First-principles data

amorphous InGaZnO4, O atom (bonded to 1 In, 1 Ga and 2 Zn; 2.92 Å from the defect) at interstitial H (charge -1; as a hydroxyl; nearest metals Zn at 2.4 Å, Zn at 2.4 Å, Zn at 2.5 Å, In at 2.7 Å and Ga at 2.8 Å)
functional: HSE06 on r²SCAN geometries
remark: such values missed their lab check; a learned potential made the glass; metals trap two of the electrons, and in HSE06 such forms are almost never as stable as charge +1; includes a lasting rearrangement of the glass
¹⁷O quadrupole coupling constant (C_Q): 4.06 MHz

CH$_{3}$C(CH$_{2}$)(CH$_{3}$)N* dissociation into CH$_{3}$C(CH$_{3}$)N* and CH$_{2}$* on Mo(321)
functional: harmonic transition-state theory on RPBE//rev-vdW-DF2
log₁₀ of the forward rate constant k$_{f}$ (s⁻¹) at 200 °C: 7.1
log₁₀ of the forward rate constant k$_{f}$ (s⁻¹) at 300 °C: 8.2
log₁₀ of the forward rate constant k$_{f}$ (s⁻¹) at 400 °C: 9.1
common logarithm of the rate constant of the back reaction in s⁻¹ per site, at 300 °C and unit coverages: 6.4

surface reaction CH$_{2}$CH* + O* ⟶ C$_{2}$H$_{2}$* + OH* on the Ru(10$\bar{1}$1) slab
functional: r²SCAN+rVV10//rev-vdW-DF2
remark: the same calculation in rev-vdW-DF2 missed its lab check
E$_{a}$ relative to separately adsorbed reactants: 0.95 eV

non-crystalline SiO$_{2}$ with 4.1 surface OH groups per square nanometer, reaction O-H* + Hf(OtBu)4 → O-Hf(OtBu)3* + tBuOH (Hf(OtBu)4 = tetrakis(tert-butoxo)hafnium) at a full inhibitor layer of butylphosphonic acid (bound by BuPO3H2 + OH* → PC4H10O3* + H2O; 3.4 per nm²), surface cell area 1.45 nm², p = 10 Pa
functional: transition-state theory on rev-vdW-DF2//r²SCAN+rVV10
remark: not checked against measurements; crowded by its periodic images; from a constrained structure, not a true saddle; one patch of a glass that a learned potential made; other bonds change too; the slab has a lower form; with estimated vibrations
log k (base 10, k in s⁻¹) for the surface reaction from the adsorbed state at 250 °C: -61.8

free-standing HfO$_{2}$ slab (parent phase: polar orthorhombic Pca21, orientation: (101), cation layers: 8), [001] polar axis, 1×2 in-plane cell, 1 OH⁻ per 73 Å² cell bound to the positive side, each balanced by one H⁺ bound to the negative side
functional: r²SCAN+rVV10
remark: not checked against measurements
cation interlayer distance d_1,2, counted from the positive polar face: 1.516 Å
cation interlayer distance d_2,3, counted from the positive polar face: 1.946 Å
cation interlayer distance d_3,4, counted from the positive polar face: 1.809 Å
cation interlayer distance d_4,5, counted from the positive polar face: 1.824 Å
cation interlayer distance d_5,6, counted from the positive polar face: 1.813 Å
cation interlayer distance d_6,7, counted from the positive polar face: 1.930 Å